DFT results

r2SCAN run on ordered Cd0.25Zn0.75O (#38) finished: V/N = 14 A^3/atom
r2SCAN run on half-Heusler LiZnAs, -1% [110] uniaxial strain finished: V/N = 17 A^3/atom